Calculated properties

## cubic BaGaPt(001) (space group P2<sub>1</sub>3), 10.2 Å film
HSE06 results
remark: doubtful: it includes the strain energy of another functional's geometry
surface energy γ: 0.75 J/m²

## monoclinic Mn<sub>6</sub>Mo<sub>2</sub>Si<sub>3</sub>W (space group C2/m)
PBEsol results
average DOS within approximately ±0.4 eV of the Fermi level: 0.575 states/eV per atom
shear modulus (VRH average): 133.4 GPa
VRH-averaged elastic modulus E: 345.8 GPa
maximum zone-centre vibrational frequency of the computational cell: 355.1 cm-1
mixing enthalpy with respect to P4/mmm WMn<sub>2</sub>Si and P4/mmm MoMn<sub>2</sub>Si: 0.231 meV/atom
Hill-averaged Poisson ratio: 0.296

## triclinic F<sub>12</sub>NiV<sub>2</sub> (space group P-1), v<sub>V</sub><sup>×</sup> center, 45-atom cell
r2SCAN+rVV10 results
mean outward relaxation of the nearest neighbours around the defect: -0.097 Å
displacement d<sub>max</sub> of the most displaced host atom: 0.787 Å

## SnFBr (space group P21/m), sheet, 2 layers
rVV10 results
electron affinity: 2.43 eV

## Mo (space group Im-3m)
HSE06 results
B<sub>0</sub>: 289 GPa
experiment: bulk modulus 261 GPa (fiber)

## triclinic Al<sub>2</sub>In<sub>5</sub>NP<sub>6</sub> (space group P1), C<sub>P</sub> center (site 3 of 6), 1 in 12
AM05 results
remark: doubtful: it includes the strain energy of another functional's geometry
substitutional energy: 2.81 eV

## tetragonal BiNPr<sub>2</sub>(100) (space group P4/nmm), 4.6 Å film
PBEsol+SOC results
E<sub>vac</sub> − E<sub>F</sub>: 2.85 eV

## tetragonal PdPt<sub>6</sub>Sn (space group P4/mmm), Sn<sub>Pd</sub><sup>×</sup> center, 32-atom cell
PBEsol results
average DOS within approximately ±0.4 eV of the Fermi level: 0.938 states/eV per atom

## Li2TiO3 (space group C2/c), (010) surface, 4.3 Å film
PBEsol results
surface energy γ: 2.33 J/m²

## tetragonal Co<sub>14</sub>FeGe (space group P4/mmm), V<sub>Co</sub><sup>×</sup> center (site 3 of 5), 32-atom cell
PBEsol results
average DOS within approximately ±0.4 eV of the Fermi level: 1.223 states/eV per atom
DOS spin polarization near E<sub>F</sub>: -52.98 %
M<sub>tot</sub> per cell: 45.23 Bohr magnetons
largest atomic spin magnetic moment: 2.473 Bohr magnetons

## Zr2Ge, (100) film, about 10 Å thick, with Sc for the outermost Zr
PBEsol results
average DOS within approximately ±0.2 eV of the Fermi level: 1.097 states/eV per atom

## BaSnO3 (space group Imma), Rb substituting for Ba, 1 in 6
HSE06 results
computed width of the largest electronic gap close to E<sub>F</sub>: 2.500 eV
computed ε(lowest unoccupied) − ε(highest occupied): 0.000 eV
experiment: undoped BaSnO3 (cubic perovskite, Pm-3m): band gap 3.0 eV (indirect, approximate)

## Mg2Ir3Sb, (10-10) film, about 8 Å thick (on the ordered crystal's own axes), with Cd for the outermost Mg
PBEsol results
E<sub>vac</sub> − E<sub>F</sub>: 4.65 eV

## AgInSr<sub>3</sub>, thin (001)-oriented layer, about 11 Å thick ({110} on the underlying tetragonal axes)
PBEsol results
remark: doubtful
average DOS within approximately ±0.2 eV of the Fermi level: 0.992 states/eV per atom

## orthorhombic Co<sub>5</sub>Fe<sub>2</sub>Si(100) (space group Pbam), 12.0 Å film
r2SCAN results
average DOS within approximately ±0.2 eV of the Fermi level: 0.577 states/eV per atom
DOS spin polarization near E<sub>F</sub>: -41.16 %
largest atomic spin magnetic moment: 3.219 Bohr magnetons

## tetragonal As<sub>2</sub>MgNi<sub>4</sub>(001) (space group P4<sub>2</sub>/mnm), 5.5 Å film
r2SCAN+rVV10 results
E<sub>vac</sub> − E<sub>F</sub>: 4.53 eV

## MgCd3Se3Te (space group P3m1)
HISS results
computed band gap E<sub>g</sub>: 1.48 eV

## rhombohedral AsHgP(11-20) (space group R3m), 5.1 Å film
HSE06 results
electron affinity: 3.67 eV

## triclinic niobium(IV) oxide (NbO<sub>2</sub>) (space group P-1)
optB88-vdW results
average DOS within approximately ±0.2 eV of the Fermi level: 0.260 states/eV per atom

## trigonal Cu<sub>2</sub>Hf<sub>3</sub>PtZn<sub>3</sub> (space group P31m), Cu<sub>Hf</sub><sup>×</sup> center, 27-atom cell, from the pure elements
r2SCAN results
formation energy: 1.84 eV

## HgBiAs (space group R3m), (11-20) surface, 6.0 Å film
PBEsol results
electron affinity: 4.35 eV

## triclinic Fe<sub>5</sub>GaIr<sub>2</sub>Ni<sub>4</sub> (space group P1)
PBEsol results
average distance between Ir and its 12 nearest neighbours: 2.557 Å

## monoclinic Ta<sub>2</sub>Te<sub>4</sub>Ti (space group C2/m)
r2SCAN results
net magnetic moment μ: 0.20 Bohr magnetons per atom

## monoclinic PtTe<sub>6</sub>V<sub>2</sub> (space group C2/m), two-dimensional (2D) nanosheet, 2 layers
rVV10 results
E<sub>vac</sub> − E<sub>F</sub>: 4.93 eV